Computed values

LDA gives Cd substituting for Ag in AgS2 [Fmmm] (1 in 10) (remark: doubtful: it includes the strain energy of another functional's geometry) a ΔE_sub of -0.02 eV.
PET-MAD-S 1.6 (machine-learned potential) gives indium-site rhenium (Re_In) in A15 Nb₃In (1 in 8) a ΔE_sub of -0.41 eV.
PET-OMat-S (machine-learned potential) gives boron-site carbon (C_B) in hexagonal DyRu₃B₂ [No. 191] (1 in 12) a ΔE_sub of 1.05 eV.
r2SCAN+rVV10 gives iodine-site chlorine (Cl_I) in orthorhombic AuI [No. 70] (1 in 16) a ΔE_sub of -0.23 eV.
HSE06+D3(BJ) predicts that antimony-site gallium (Ga_Sb) in rhombohedral Sb₂Se₂Te [No. 166] (1 in 26) has a ΔE_sub of -0.29 eV.
SOGGA predicts that silver-site mercury (Hg_Ag) (site 1 of 3) in triclinic CsAg₃F₆ [No. 1] (1 in 9) (remark: doubtful: it includes the strain energy of another functional's geometry) has a ΔE_sub of -0.52 eV.
mBEEF predicts that Zn substituting for Ga in YAu2Ga2 [I4/mmm] (1 in 10) (remark: doubtful: it includes the strain energy of another functional's geometry) has a ΔE_sub of 0.30 eV.
GGA-PBEsol gives titanium-site molybdenum (Mo_Ti) (next to 8 Al and 4 Ti) in tetragonal Ti₃InAl₂ [No. 123] (1 in 12) a ΔE_sub of 0.47 eV.